| Formula | Symmetry | System | Method | Remark | Result |
|---|---|---|---|---|---|
| trisilylamine adsorbed on Ge(100)-(2×1), with one Cl on each dimer atom | - | intact molecule, surface coverage 0.78 nm^-2 | rev-vdW-DF2//r2SCAN+rVV10 | not checked against measurements; at best metastable, as a reacted form is lower in r2SCAN+rVV10 | binding energy to the surface (negative if bound) -0.32 eV |
| gas-phase dissociative ionization e⁻ + Zr(NMe2)3(OSiH3) → Zr(NMe2)2(OSiH3)⁺ + NMe2 + 2 e⁻ | - | - | B2GP-PLYP-D3(BJ)//ωB97X-D3(BJ) | not checked against measurements | thermochemical threshold at 0 K 9.40 eV |
| fluorinated wurtzite ZnO(10-10), with 11.9 F per nm² | - | ligand transfer F* + TiBr4 → Br* + TiFBr3, which hands Br to a top Zn atom (originally bonded to 4 F and 1 O), 1.34 nm² cell | HSE06-D3(BJ)//r2SCAN+rVV10 | r2SCAN+rVV10 missed its lab check on barriers; a higher saddle may lie on the way; a lower path may exist; the barrier may be largely the molecule's release from another site; the surface is metastable, as it has a lower form | TS energy relative to separated reactants -0.93 eV; reverse activation energy from the adsorbed products 0.81 eV |
| hydroxylated β-Ga2O3(010), with 5.8 terminal OH and 5.8 bridging OH per nm² | - | Si atom (in Cl5Si2; bonded to 3 Cl and Si) of the adsorbed product of the step O-H* + Si2Cl6 → O-Si(SiCl3)Cl2* + HCl (SiCl3 = trichlorosilyl), coverage 0.73 per nm² | HSE06 ΔSCF on r2SCAN+rVV10 geometries | its lab check passed, but had no case like this; the product may have lower forms | Si 2p3/2 binding energy (referenced to the vacuum level of the adsorbate-free surface, calibrated to one measured line) 107.78 eV |
| a single W adatom on Cu(100) with Cr in a quarter of its top layer | - | - | PBEsol | the adatom is metastable, as it's lower once it enters or rearranges the surface; functionals disagree on its spin; the added element's arrangement is assumed | adatom–surface-atom exchange energy -0.429 eV |
| gaseous SiH3(NMe2) | - | name: (dimethylamino)silane | binary-encounter-Bethe (BEB) theory on Hartree-Fock orbitals with an ωB97M-V threshold | this method missed its lab check | peak electron-impact TICS 11.9 Å² |
| aniline adsorbed on hydroxylated monoclinic ZrO2(-111), with 2.3 terminal OH, 2.3 bridging OH and 2.3 H2O per nm² | - | intact molecule, surface coverage 0.75 nm^-2 | HSE06-D3//r2SCAN+rVV10 | not checked against measurements | binding energy to the surface (negative if bound) -1.41 eV |
| amorphous InGaZn4O7 with an amorphous Al2O3 overlayer | - | Zn atom (bonded to 3 O at 1.93 to 2.10 Å and 1 N at 2.04 Å; bonded to the added N; 5.4 Å into the amorphous InGaZn4O7 from the interface) at N on O's site with added H (charge 0; 6.8 Å into the amorphous InGaZn4O7 from the interface) in a stack | r2SCAN ΔSCF on HSE06 geometries | atoms' shifts narrowly missed their lab check; one small model of the interface; includes a wider rearrangement of the stack | Zn 2p CLS vs. the same atom with the defect absent 0.32 eV |
| the aqueous cleavage of the Si-O bond of Si(NH2)3-OSiH3 (a cluster model of silicon oxynitride) by F⁻ with NH4⁺ | - | 3 further explicit waters, etchant at 1 mol/L, its parts already together, associative path | r2SCAN-D4/SMD//B3LYP-D4 | this method missed its lab check; probably overstates the barrier, as another protonated group would leave first | activation free energy at 25 °C (largest rise from the reactants or any earlier minimum, on or off the pathway) 70.4 kJ/mol; log10 of the Eyring rate constant per bond (s⁻¹) at 25 °C and 1 M preassociated etchant 0.5 |
| bilayer of GaSe-type GaInS2 (S-In-Ga-S from the bottom) on PtSe2 sliding from AbC AccA to AbC BaaB stacking | - | stacking notation starts at the bottom, capitals mark anions, common in-plane lattice imposed on the layers | rev-vdW-DF2 | not checked against measurements | in-plane lattice constant 3.723 angstrom; change in the electrostatic potential discontinuity, top-side minus bottom-side vacuum -79.6 mV; out-of-plane 2D switchable polarisation (magnitude of ΔPz/2) 0.352 pC/m |
| triclinic Ge4Se3S | P-1 | silicon-on-sulfur substitution (Si_S), chemically ordered alloy | DD-RSH-CAM | this charge state isn't settled | shortest Si–Se bond length, q = +2 2.41 angstrom; off-center displacement of Si (charge state +2) 0.91 angstrom; shortest Si–Se bond length, q = +1 2.44 angstrom; off-center displacement of Si (charge state +1) 0.75 angstrom; shortest Si–Ge bond length, q = 0 2.46 angstrom; off-center displacement of Si (charge state 0) 0.60 angstrom |
| gaseous GeMe2(vinyl) | - | name: dimethyl(vinyl)germanium | binary-encounter-Bethe (BEB) theory on G0W0 levels//ωB97X-D3(BJ) | not checked against measurements | electron-impact ionization rate constant (Maxwellian EEDF, Te = 2 eV) 7.8e-16 m³/s; electron-impact ionization rate constant (Maxwellian EEDF, Te = 3 eV) 4.8e-15 m³/s; electron-impact ionization rate constant (Maxwellian EEDF, Te = 5 eV) 2.6e-14 m³/s; electron-impact ionization rate constant (Maxwellian EEDF, Te = 10 eV) 1.2e-13 m³/s |
| In-Ga-Zn oxide (amorphous, 1:1:4 metal atomic ratio) | - | O atom (bonded to 1 In and 3 Zn at 1.90 to 2.06 Å), sample 6, generated by quenching, no defect introduced | r²SCAN | such values missed their lab check; a learned potential made the glass | oxygen-17 quadrupolar coupling C_Q 1.83 MHz; quadrupolar asymmetry 0.46 |
| cubic MgZn7Se8 | F-43m | phosphorus-on-zinc substitution (P_Zn), ordered-alloy host, Wyckoff position 24g, coordinated by 4 Se atoms (mean bond length 2.46 Å) | HSE06 | - | luminescence band width at 300 K for capture of a hole by the defect with charge 0 0.53 eV |
| In2O3 with an amorphous structure | - | In atom (with a share of the trapped electrons; neighbours O at 2.08, 2.13, 2.17 and 2.59 Å; nearest metal In at 2.89 Å; 1.43 Å from the defect) at an O vacancy with one H 3.3 Å away (charge -1; as H on metal; the missing O was bonded to 3 In; the metals nearest to the vacant site are In at 1.4 Å, In at 1.9 Å, In at 2.3 Å, In at 3.1 Å and In at 3.8 Å) | r2SCAN ΔSCF | not checked against measurements; a learned potential made the glass; metals trap two of the electrons, and in HSE06 such forms are almost never as stable as charge +1; without the cell's charged background, about 0.2 eV higher per unit of positive charge | ΔEB(In 3d) with respect to the pristine-film In average -0.07 eV |
| trigonal Ni2Al3 | P-3m1 | bound S–vacancy pair, with the vacancy on the Al site,, most stable Al vacancy site, S with 5 Ni and 6 Al neighbors | RPBE on rescaled r2SCAN geometries | not checked against measurements; the lowest interstitial has a host atom off its site, which may take a high barrier to reach; in the undisturbed crystal it would dissolve less, bind to vacancies more strongly and perhaps move faster; includes the vacancy's move to another kind of site | binding energy of interstitial sulfur to the vacancy excluding ZPE (positive for attraction) 2.40 eV; vacancy trap binding energy for the sulfur interstitial (attraction positive, r2SCAN ZPVE included) 2.41 eV |
| extra oxygen atom in an interstitial position near the SiO2/SiC(1-100) boundary (4H polytype) | - | a-SiO2, 0.1 Å from interface 2, bonding 1 C + 2 Si (charge +2) / 2 Si (charge -2) | HSE06 | one site in one model | net spin magnetic moment in charge state +2 0.00 Bohr magnetons; minimum bond length at the O atom (O–C bond), charge state +2 1.330 angstrom; IAO charge of the O atom, charge state +2 -0.51 e |
| baddeleyite-type HfO2 | - | magnesium-silicon pair (Mg_Hf–Si_Hf), charge -1, spin 1/2, about C1 symmetry, nucleus: O with 1 Si at 1.72 Å and 1 Hf at 2.20 Å, with the most spin | PBEsol on HSE06 geometries | this charge is never the stable one | isotropic hyperfine interaction with the oxygen-17 nucleus -45.7 MHz; anisotropic ¹⁷O hyperfine coupling constant b (A∥ = a + 2b) -76.4 MHz; e²qQ/h for ¹⁷O 7.29 MHz; Voronoi spin population of the atom 0.481 electrons |
| near-interfacial V_O in an amorphous HfO2/Al2O3 bilayer, both layers amorphous | - | mixed Al/Hf coordination (2 Al, 1 Hf), 0.9 Å inside a-Al2O3 from interface 1 | r²SCAN | one site in one model; a lower structure may be missing; the same calculation in HSE06 missed its lab check | thermodynamic transition level ε(+2/0) relative to the valence band maximum of amorphous HfO2 2.88 eV |
| wurtzite AlN | P63mc | B on Al's site next to O on N's site, charge 0, spin 1/2, about Cs symmetry, nucleus: B with 3 N at 1.59 to 1.60 Å and 1 Al at 2.46 Å, part of the defect and with the most spin | r2SCAN on HSE06 geometries | - | ¹¹B quadrupolar coupling constant CQ 0.00 MHz; Voronoi spin population of the atom 0.492 electrons |
| SiH2Cl2 adsorbate on Co/Si-terminated CoSi(100) with a preadsorbed iPr-dad density of 0.6 nm⁻² | - | 1.56 nm² cell, iPr-dad: 1,4-diisopropyl-1,4-diazabutadiene | rev-vdW-DF2 | an adsorbed state may be short-lived | d_min(Si–Co), adsorbate Si to surface Co 2.20 angstrom; d_min(H–Co), adsorbate H to surface Co 1.53 angstrom; d_min(Cl–Co), adsorbate Cl to surface Co 2.35 angstrom; longest intra-adsorbate Cl-Si bond length 2.29 angstrom; longest intra-adsorbate Si-H bond length 1.89 angstrom |
| aqueous complexation of [Cd(C2H8N2)(H2O)4]²⁺ by C2H8N2 yielding [Cd(C2H8N2)2(H2O)2]²⁺ + 2 H2O | - | ligand, in any protonation state: ethylenediamine | ωB97M-V/SMD//B3LYP-D4 with 12 explicit outer waters plus a DLPNO-CCSD(T) correction found without them | the same calculation in ωB97M-V/SMD missed its lab check; the method's mean absolute error on like measurements is 2.3 log units; a structure keeps a stray imaginary mode | binding constant expressed as log10 K at 25 °C 7.9 |
| interstitial H in amorphous In-W oxide (In:W = 14:1) | - | 156-atom sample no. 4, Fermi level at the conduction band minimum, against ½H2 | HISS | a learned potential made the glass; not checked against measurements; corrected for the glass's own relaxation | defect formation energy at the lowest-energy site (q = -1, only the hydride counted for q = -1) 0.33 eV |
| HfSiO4 | I41/amd | Cl on O's site next to a vacancy of O, in the lowest form on its migration path | HSE06 | not checked against measurements | trace of the relaxation volume tensor for q = +1, EF at the VBM 5.8 Å^3; relaxation volume ΔV_rel of the +1 charge state, Fermi energy at the conduction band edge 9.7 Å^3 |
| I-terminated Si(100)-(2×1) (one I per dimer atom) | - | etch step (*Si)2(*SiI)SiI + H2O(g) → (*Si)2SiI(OH) + *SiHI (H2O breaking the Si-Si dimer bond), 1.18 nm² surface cell | r2SCAN+rVV10 | includes the strain of a crowded layer | Si-O distance at the transition state (a bond that the reaction forms) 1.78 Å; Si-H distance at the transition state (a bond that the reaction forms) 1.78 Å; oxygen–hydrogen separation in the transition state for the bond that breaks 1.19 angstrom; TS bond distance of the Si–Si bond cleaved in the reaction 3.09 angstrom; TS imag. freq. (lower limit) 1084 cm-1 |
| Pt(111) (clean surface) | - | ordered monolayer of the amine C12H27N (R-NH2 → RNH2*, R = dodecyl), packing density 3.75 molecules/nm², 1 per supercell | BEEF-vdW on rev-vdW-DF2 geometries | this kind of calculation missed its lab check; such changes were mostly too negative | coating-induced work function change -3.09 eV |
| ceria (CeO2) | - | cobalt interstitial (Co_i), chemical potentials referenced to the elemental phases | r2SCAN with HSE06 band edges | a lower state may be missing; not checked against measurements | defect formation energy at mid-gap 0.47 eV; thermodynamically stable charge state at EF = E_VBM + Eg/2 2 e |
| amorphous organosilica (SiCOH) with a quarter of its siloxane linkages replaced by Si-CH2-Si (represented by Si32C16O48H32) | - | reaction Si-O + CH3OH → Si-OCH3 + H-O of one molecule with one Si-O bond, one bond chosen for a low TS, 1.64 Å long, coordination 3 O + 1 C at the attacked Si and 2 Si at the leaving O, angle at that O 131° | rev-vdW-DF2 on r2SCAN+rVV10 geometries | the same calculation in r2SCAN+rVV10 missed its lab check on reaction energies; the glass is a bond-switching model | energy change on reaction, starting from the free gas and the gas-free glass (negative when favoured) 0.34 eV |
| H/Ru(0001) (1 ML, fcc hollow) | - | Hf atom (in a molecule with no bond to the surface; bonded to 3 N and 5 C) of intact adsorbed HfCp(NMe2)3, surface concentration Γ = 0.99 nm⁻² | RPBE ΔSCF on r2SCAN+rVV10 geometries | its lab check passed, but had no case like this; its calibration, in a metal, may not carry over; at best metastable, as a reacted form is lower; a charge-transfer final state, so the main line may lie higher; less sure for a transition metal in a compound | Hf 4f7/2 binding energy (referenced to the Fermi level, calibrated to one measured line) 15.07 eV |
| reactant complex of the gas-phase protolysis Co(tmeda)Cl2 + H2O2 → Co(tmeda)(OOH)Cl + HCl | - | quartet; tmeda: tetramethylethylenediamine | PW6B95-D3(BJ)//ωB97X-D3(BJ) | not checked against measurements | H(298 K) − ΣH(free reactants, 298 K) -63.0 kJ/mol |
| Al | Fm-3m | Au migration by the vacancy mechanism, path: the lowest for long-range travel, on Al's site, paired with a vacancy of Al | RPBE | a rival form or path lies close; the same calculation in PBEsol missed its lab check | activation volume for migration (positive when the barrier increases with pressure) 3.9 Å^3; strain derivative of the migration barrier for biaxial strain in the (111) plane (tensile positive), minimum over orientations -29 meV/%; rate of change of the diffusion barrier with equibiaxial tensile strain in the (111) plane, highest value over orientations -3 meV/%; (∂Em/∂ε)_min over orientations, uniaxial stress along [100], tension positive -37 meV/%; (∂Em/∂ε)_max over orientations, uniaxial stress along [100], tension positive 10 meV/% |
| otherwise clean InAs(110) surface | - | reaction PH3(g) + CH3* → PH2* + CH4(g) (exchange with a surface group; the molecule's H atom bonds to the surface group's C atom, and the rest of the molecule stays on the surface) at a surface In atom, neighbouring As capped by H, 1.57 nm² simulation cell | ωB97M-V//r2SCAN+rVV10 | not checked against measurements | ΔE‡ (from the adsorbed state) 1.29 eV; transition state energy with respect to the isolated reactants 0.52 eV; reverse activation energy from the adsorbed products 1.65 eV |